{"compound": "WAg", "space_group": "Cmme", "system": "(100) facet, 9.4 Å film", "method": "HSE06 hybrid DFT", "remark": "doubtful: it includes the strain energy of another functional's geometry", "surface energy σ [J m⁻²]": 1.8}
{"compound": "ordered Ti2Ge0.5Si0.5", "space_group": "P4/mcc", "method": "DFT (PBEsol)", "minimum optical phonon frequency ω_min at the Γ point (imaginary modes negative) [cm^-1]": 131.2}
{"compound": "Ta2WAl", "space_group": "P4/mmm", "system": "neutral antisite Ta on the W sublattice, 32-atom cell, from the pure elements", "method": "OFR2", "remark": "doubtful: it includes the strain energy of another functional's geometry", "defect formation enthalpy ΔHf [eV]": -0.1}
{"compound": "Ti6SiC2N2", "space_group": "C2/m", "method": "DFT (PBEsol)", "remark": "doubtful: the cell and its end members may not have kept one structure", "excess enthalpy over a mechanical mixture of C2/m Ti6C3N2 and C2/m Ti6Si3N2 [meV atom⁻¹]": 176.9}
{"compound": "BaPdN", "space_group": "P4_2/mmc", "method": "r²SCAN+SOC", "density of states within about 0.4 eV of the Fermi energy [states/eV per atom]": 0.426}
{"compound": "Ba3LaFe2O9", "space_group": "P-3m1", "system": "neutral Fe vacancy defect, 30-atom cell, from the pure elements", "method": "HSE06 hybrid DFT", "remark": "doubtful: it includes the strain energy of another functional's geometry", "defect formation enthalpy ΔHf [eV]": 8.8}
{"compound": "L12 Pt3Sn", "space_group": "Pm-3m", "system": "Zn substituting for Sn, 25% Zn", "method": "r2SCAN meta-GGA", "density of states within about 0.4 eV of the Fermi energy [states/eV per atom]": 0.485}
{"compound": "Pd2NiAu", "space_group": "R-3m", "system": "(11-20) facet, 6.9 Å film", "method": "AM05", "remark": "doubtful: it includes the strain energy of another functional's geometry", "surface energy σ [J m⁻²]": 1.9}
{"compound": "Li2CuSn2", "system": "(001) film, about 10 Å thick, with Zn for the outermost Li", "method": "HISS", "calculated E_gap [eV]": 0.0}
{"compound": "CoCu3", "space_group": "P-6m2", "method": "r2SCAN meta-GGA", "second-order elastic constant C12 [GPa]": 154.3, "second-order elastic constant C13 [GPa]": 95.41, "second-order elastic constant C33 [GPa]": 299.0, "second-order elastic constant C44 [GPa]": 50.62, "largest local magnetic moment (spin contribution) [Bohr magnetons]": 1.922, "VRH Poisson's ratio": 0.336}
{"compound": "Zr2TiSn2Se10", "space_group": "C2/m", "method": "HSE06+D3", "lattice constant a [Å]": 23.47, "lattice constant b [Å]": 3.746, "unit cell dimension c [Å]": 8.976, "D_calc [g/cc]": 5.425, "average nearest-neighbor distance [Å]": 2.630, "β (conventional cell) [°]": 102.7}
{"compound": "In5Ga2As7", "space_group": "I-4m2", "system": "neutral antisite Ga on the In sublattice (site 1 of 3), 28-atom cell", "method": "r2SCAN meta-GGA", "average outward displacement of the defect's nearest neighbors [Å]": -0.139, "maximum atomic displacement in the host lattice [Å]": 0.147}
{"compound": "Pb7F12Cl2", "space_group": "P-6", "system": "neutral Pb vacancy defect (next to 7 F), 42-atom cell", "method": "DFT (PBEsol)", "calculated energy separation between the highest filled and lowest empty states [eV]": 1.284}
{"compound": "ordered FeSi1.75Ge0.25", "space_group": "Imm2", "method": "r2SCAN meta-GGA", "formation energy from the elements [eV/atom]": 0.1}
{"compound": "Fe3CoNi2Ge3", "space_group": "Amm2", "method": "r2SCAN meta-GGA", "D_calc [g/cc]": 8.304, "average nearest-neighbor distance [Å]": 2.372, "lattice constant a [Å]": 3.516, "lattice constant b [Å]": 10.57, "unit cell dimension c [Å]": 6.043, "average bond length from Co to its 4 closest atoms [Å]": 2.313}
{"compound": "In2Ga2SeTe3", "space_group": "Cm", "method": "PET-MAD-S 1.6 (machine-learned potential)", "V/N [A^3/atom]": 27}
{"compound": "Ir3InAl2", "space_group": "P4/mmm", "system": "Ag substituting for In, 1 in 4", "method": "r2SCAN meta-GGA", "lattice constant a [Å]": 2.993, "unit cell dimension c [Å]": 9.685, "average nearest-neighbor distance at the 14-coordinate dopant site [Å]": 2.952, "change in cell volume per atom [%]": -0.675}
{"compound": "Zr4SnSe5Te5", "space_group": "P3m1", "method": "r²SCAN+D3(BJ)", "lattice constant a [Å]": 3.896, "unit cell dimension c [Å]": 32.44}
{"compound": "SnSb2Te4", "space_group": "R-3m", "system": "Cl at the Te position (3-fold site), 1 in 16", "method": "PET-OMat-S (machine-learned potential)", "remark": "doubtful: it includes the strain energy of another functional's geometry", "ΔE_sub [eV]": -0.6}
{"compound": "InSiTe3", "space_group": "C2/m", "method": "rVV10", "remark": "doubtful: the gap is so narrow that the bands may be inverted", "conduction-band effective mass [m0]": 0.07}
{"compound": "CaFe2BiO6", "space_group": "R3", "method": "N12", "remark": "doubtful: it includes the strain energy of another functional's geometry", "formation energy from the elements [eV/atom]": -1.5}
{"compound": "zinc-blende boron monophosphide", "system": "(110) facet, 14.4 Å film", "method": "r2SCAN meta-GGA", "surface energy σ [J m⁻²]": 2.1}
{"compound": "Mg3AgCu2", "space_group": "P4/mmm", "system": "(110) facet, 8.8 Å film", "method": "DFT (PBEsol)", "surface energy σ [J m⁻²]": 1.0}
{"compound": "Zr8N3O2", "space_group": "C2/m", "system": "(100) facet, 15.6 Å film", "method": "WC", "density of states within about 0.2 eV of the Fermi energy [states/eV per atom]": 0.747}